Calculated properties

- silver tin antimonide AgSnSb (No. 46): PBEsol (remark: doubtful: the k-mesh, or the interpolation on it, may be too coarse) lattice constant a 5.713 Å, lattice constant b 7.014 Å, lattice constant c 6.963 Å
- In5NP4 (No. 160): r2SCAN lattice constant a 4.056 Å, lattice constant c 49.77 Å, density 5.003 g/cm³, mean distance to the nearest neighbour 2.436 Å